PBE run on Ti2Al5Si [P-4m2, No. 115] finished: density = 3.49 g/cm³, energy above competing phases = -13 meV/atom, cohesive energy = 4.45 eV/atom, states at Fermi level = 0.29 per eV per atom